DFT results

* bare Cu(111), reaction HfCl4 → HfCl3* + Cl* at a full inhibitor layer of butylamine (bound by BuNH2 → C4H10N* + ½ H2; 6.1 per nm²), 1.48 nm² cell: optB88-vdW//r2SCAN+rVV10 (remark: not checked against measurements; an inhibitor lifts off the surface, over an unknown barrier; from a constrained structure, not a true saddle; includes a rearrangement of the surface; the inhibitors move aside, over an unknown barrier; the top may be a constrained point on the way into the layer) transition-state energy relative to the separated reactants 0.53 eV, transition-state energy difference between the inhibited and uninhibited surfaces (inhibited − uninhibited, each at its best site) 1.23 eV
* clean C54-TiSi2(001), MoO2Cl2 adsorbed on a full inhibitor layer of butylphosphonic acid (bound by BuPO3H2 → PC4H10O3* + H*; 3.8 per nm²), less one molecule per cell,, 1.57 nm² surface unit cell, gas-phase pressure of 10 Pa: transition-state theory on optB88-vdW//r2SCAN+rVV10 (remark: not checked against measurements; the slab has a lower form; with estimated vibrations) base-10 logarithm of the equilibrium fractional coverage of the intact adsorbate at 400 °C, without reactions -2.9
* amorphous MoO3 with an OH density of 4.1 nm⁻², as a model of native Mo oxide, reaction C4H10O3P* + H2O → BuPO3H2 + OH* at a full inhibitor layer of butylphosphonic acid (bound by BuPO3H2 + OH* → PC4H10O3* + H2O; 3.4 per nm²), 1.46 nm² surface unit cell, gas-phase pressure of 10 Pa: transition-state theory on HSE06-D3(BJ)//r2SCAN+rVV10 (remark: r2SCAN+rVV10 missed its lab check on layers' densities and losses; from a constrained structure, not a true saddle; one patch of a glass that a learned potential made; with estimated vibrations) log10 of the net turnover frequency in s⁻¹ at 150 °C, neglecting competing reactions -6.7, log10 of the net turnover frequency in s⁻¹ at 250 °C, neglecting competing reactions -4.8, log10 of the net turnover frequency in s⁻¹ at 350 °C, neglecting competing reactions -3.5, log10 of the net turnover frequency in s⁻¹ at 450 °C, neglecting competing reactions -2.5
* amorphous Al2O3 with 7.2 OH per nm², Mo(CO)6 adsorbed on a full inhibitor layer of octylphosphonic acid (bound by OctPO3H2 → OctPO3H2*; 4.5 per nm²), 1.11 nm² cell: transition-state theory on rev-vdW-DF2//r2SCAN+rVV10 (remark: not checked against measurements; one patch of a glass that a learned potential made; the reference layer relaxed to a lower form; the slab has a lower form; with estimated vibrations) log10 of the rate coefficient for molecular desorption in s⁻¹ at 150 °C 12.6
* methyl-functionalized amorphous SiO2 (model of SiOCH) with 2.8 Si-CH3/nm² and 1.4 OH/nm², reaction Ru(acac)2(CO)2 → Ru(acac)2(CO)* + CO (Ru(acac)2(CO)2 = bis(acetylacetonato)dicarbonylruthenium) at a full inhibitor layer of acetic acid (bound by AcOH + OH* → C2H3O2* + H2O; 0.7 per nm²), 1.45 nm² surface unit cell, gas-phase pressure of 10 Pa: transition-state theory on r2SCAN+rVV10 (remark: not checked against measurements; crowded by its periodic images; one patch of a glass that a learned potential made; the slab may have a lower form; with estimated vibrations) log10 of the net turnover frequency in s⁻¹ at 150 °C, neglecting competing reactions -19.1, log10 of the net turnover frequency in s⁻¹ at 250 °C, neglecting competing reactions -16.1, log10 of the net turnover frequency in s⁻¹ at 350 °C, neglecting competing reactions -14.0
* bare WC(0001) with W termination, MoCl5 adsorbed on a full inhibitor layer of (dimethylamino)trimethylsilane (bound by SiMe3(NMe2) → SiC4H12N* + CH3*; 1.1 per nm²), simulation cell cross-section 0.88 nm²: r2SCAN+rVV10 (remark: not checked against measurements) energy change on adsorption of the intact molecule (negative if bound) -4.17 eV
* bare amorphous HfO2, reaction Ru(EtCp)2 → Ru(EtCp)* + EtCp* (Ru(EtCp)2 = bis(ethylcyclopentadienyl)ruthenium), 1.19 nm² cell, gas at 10 Pa: transition-state theory on optB88-vdW//r2SCAN+rVV10 (remark: r2SCAN+rVV10 missed its lab check on sticking probabilities; a lower path may exist; crowded by its periodic images; one patch of a glass that a learned potential made; the product can fall back, so it assumes a further step that takes 1 s) log10 of the net turnover frequency in s⁻¹ at 150 °C, neglecting competing reactions -14.3, log10 of the net turnover frequency in s⁻¹ at 250 °C, neglecting competing reactions -9.4, log10 of the net turnover frequency in s⁻¹ at 350 °C, neglecting competing reactions -7.9, log10 of the net turnover frequency in s⁻¹ at 450 °C, neglecting competing reactions -8.4
* bare Ru(10-10) surface, reaction [C6H5N]H* + Ru(EtCp)2 → [C6H5N]Ru(EtCp)* + EtCpH (Ru(EtCp)2 = bis(ethylcyclopentadienyl)ruthenium) at a full inhibitor layer of aniline (bound by aniline → C6H6N* + ½ H2; 3.3 per nm²), simulation cell cross-section 0.92 nm²: r2SCAN+rVV10 (remark: not checked against measurements; a spectator ligand has slipped on or left its metal; r2SCAN+rVV10's magnetism here may be an artefact) reaction energy with the products still adsorbed, referenced to the separated reactants 2.38 eV
* bare Co(0001), reaction Ru(EtCp)2 → Ru(EtCp)* + EtCp* (Ru(EtCp)2 = bis(ethylcyclopentadienyl)ruthenium) at a full inhibitor layer of trimethoxy(propyl)silane (bound by Si(nPr)(OMe)3 → SiC6H15O3* + ½ H2; 1.4 per nm²), 1.47 nm² cell, gas at 10 Pa: transition-state theory on rev-vdW-DF2//r2SCAN+rVV10 (remark: not checked against measurements; from a constrained structure, not a true saddle; the product can fall back, so it assumes a further step that takes 1 s; with estimated vibrations) log10 of the net turnover frequency in s⁻¹ at 150 °C, neglecting competing reactions -10.1, log10 of the net turnover frequency in s⁻¹ at 250 °C, neglecting competing reactions -10.7, log10 of the net turnover frequency in s⁻¹ at 350 °C, neglecting competing reactions -11.1
* amorphous Ta2O5 with 4.7 OH per nm², carrying the product of O-H* + Ru(EtCp)(NC4H4) → O-Ru(EtCp)* + pyrrole, H2 adsorbed, 1.27 nm² cell: transition-state theory on rev-vdW-DF2//r2SCAN+rVV10 (remark: not checked against measurements; one patch of a glass that a learned potential made; the slab has a lower form) log10 of the rate coefficient for molecular desorption in s⁻¹ at 150 °C 12.9
* bare cubic TaN(100), distorted, reaction Ru(EtCp)(dmpd) → C14H19Ru* + H* (by C-H scission, with the H going to the surface's N; Ru(EtCp)(dmpd) = (2,4-dimethylpentadienyl)(ethylcyclopentadienyl)ruthenium), 1.54 nm² cell: rev-vdW-DF2//r2SCAN+rVV10 (remark: not checked against measurements; a structure isn't fully relaxed; its electronic state is in doubt; the ideal slab's distortion is peculiar to this cell) ΔE, separated reactants → adsorbed products, annealed surface -1.63 eV
* Si0.5Ge0.5(100):OH,H with OH on Si and H on Ge in each dimer, alternating sides along the row, reaction Ge-H* + Ru(EtCp)2 → Ge-Ru(EtCp)* + EtCpH (Ru(EtCp)2 = bis(ethylcyclopentadienyl)ruthenium) at a full inhibitor layer of (dimethylamino)trimethylsilane (bound by SiMe3(NMe2) + H* → SiC3H9* + C2H7N; 3.3 per nm²), less one molecule per cell,, 1.22 nm² surface unit cell, gas-phase pressure of 10 Pa: transition-state theory on optB88-vdW//r2SCAN+rVV10 (remark: not checked against measurements; a higher saddle may lie on the way; from a constrained structure, not a true saddle; one random arrangement of the alloy; with estimated vibrations) log10 k_fwd (k_fwd in s⁻¹, adsorbed reactant) at 250 °C -21.7